DFT results

AgNO₃ [#167] | DD-RSH-CAM | calculated smallest direct gap: 6.499 eV
Hf2RhAu3 [P4mm], +1% uniaxial strain along [110], other dimensions held | DFT (PBEsol) | calculated band gap: 0.0 eV
t-HfO₂, ε_[110] = +2%, uniaxial | DD-r²SCANH+SOC | calculated band gap: 7.0 eV [expt.: unstrained HfO2 (phase not stated): band gap = 5.8 eV (approximate)]
MgSnN2 [I-42d] | PET-OMat-S (machine-learned potential) | shear modulus (Hill average): 62.87 GPa | Young's modulus (Hill average): 160.2 GPa | elastic constant C11: 165.4 GPa | elastic constant C12: 90.18 GPa | elastic constant C13: 96.30 GPa | elastic constant C33: 169.2 GPa
Cu₃Sc₂AlO₆ [#12] | DFT (PBEsol) | bulk modulus: 157 GPa
Cd₂HfO₄ [#12] | SevenNet-l3i5+D3(BJ) (machine-learned potential) (remark: without LO-TO splitting) | highest zone-center phonon: 663 cm-1
TiV₂Si₂C₅ [#156], at the lattice parameters of TiNb₂Si₂C₅ | DFT (r2SCAN) (remark: without LO-TO splitting) | highest zone-center phonon: 716 cm-1
ordered SrS₀.₂₅Se₀.₇₅ [#123] | DFT (r2SCAN) | formation energy: -2.4 eV/atom
ScGaAlN₃ [#107], pressure: 5 GPa | DFT (r2SCAN) | lattice constant a: 3.034 Å | lattice constant c: 12.57 Å | density: 5.274 g/cm³ | mean distance to the nearest neighbour: 2.019 Å | shortest distance from Al to its first shell of neighbours: 1.967 Å | longest distance from Al to its first shell of neighbours: 2.145 Å
Sc₂SbSe [#166] | mBEEF | volume: 23 Å³/atom
PtPd3Ge2Si2 [Amm2] | HISS+SOC | density of states within about 0.2 eV of the Fermi level: 0.174 states/eV per atom
Ni₅Al₃ [#65], (100) biaxial strain, ε_∥ = +2%, ε_⊥ = 0 | LDA (VWN) | density of states within about 0.2 eV of the Fermi level: 0.522 states/eV per atom